First-principles data

| Formula | Space group | Theory | Bader volume averaged over C sites [Å3] | Bader volume averaged over H sites [Å3] | Bader volume averaged over O sites [Å3] | Bader volume averaged over N sites [Å3] |
|---|---|---|---|---|---|---|
| C6H10N6O4 | P-1 | r2SCAN+rVV10 | 5.2 | 3.1 | 16.6 | 15.1 |